First-principles data

r2SCAN+rVV10 predicts that a Ge dangling bond (backed by three Ge) near the interface of GeO2 on Ge(001) (1.5 Å into the Ge from interface 2, total charge 0, reaction: Ge• + HF → Ge-F + H) (remark: one path at one site in one model; not checked against measurements) has a reaction energy from isolated reactants to isolated products of 1.62 eV.
HISS predicts that an N dangling bond (backed by three Ga) near the interface of Si$_{3}$N$_{4}$ on the polar faces of GaN (0.9 Å into the GaN from interface 2, the N face, (000-1), of GaN against Si3N4, total charge 0, reaction: N• + H2 → N-H + H) (remark: one path at one site in one model; an end point may not be fully relaxed; not checked against measurements) has a reaction energy from isolated reactants to isolated products of -0.41 eV.
HSE06 gives a threefold-coordinated Ge with two Si and one Ge neighbours and an unpaired dangling bond, near SiO$_{2}$ on relaxed Si$_{0.75}$Ge$_{0.25}$(001) (1.4 Å into the Si0.75Ge0.25 from interface 1, total charge 0, reaction: Ge• + HF → Ge-F + H) (remark: one path at one site in one model; not checked against measurements) a reaction energy from isolated reactants to isolated products of 1.48 eV.
LC-ωPBE gives a Si dangling bond (backed by two O and one Si) near the interface of SiO2 on Si(111) (1.4 Å into the amorphous SiO2 from interface 1, total charge 0, reaction: Si• + HF → Si-F + H) (remark: one path at one site in one model; not checked against measurements) a reaction energy from isolated reactants to isolated products of -0.76 eV.
r2SCAN predicts that a Si dangling bond (backed by two Si and one Ge, a centre of the Pb family) near the interface of SiO$_{2}$/Si$_{0.5}$Ge$_{0.5}$(001) strained to Si (0.9 Å into the Si0.5Ge0.5 from interface 1, total charge 0, reaction: Si• + HF → Si-F + H) (remark: one path at one site in one model; an end point may not be fully relaxed; not checked against measurements) has a reaction energy from isolated reactants to isolated products of 0.26 eV.
HSE06 predicts that As_2O≡Ga• near Al$_{2}$O$_{3}$ on cation-terminated In$_{0.5}$Ga$_{0.5}$As(001) (0.5 Å into the In0.5Ga0.5As from interface 2, the lower cation-terminated (001) face of In0.5Ga0.5As against Al2O3, total charge 0, reaction: Ga• + HF → Ga-F + H) (remark: one path at one site in one model; not checked against measurements) has a reaction energy from isolated reactants to isolated products of 0.57 eV.
LC-ωPBE gives an In dangling bond (back-bonded to two As and one O) near the HfO$_{2}$/In-terminated InAs(001) interface (0.3 Å into the InAs from interface 1, the upper cation-terminated (001) face of InAs against HfO2, total charge 0, reaction: In• + H2 → In-H + H) (remark: one path at one site in one model; not checked against measurements) a reaction energy from isolated reactants to isolated products of 1.64 eV.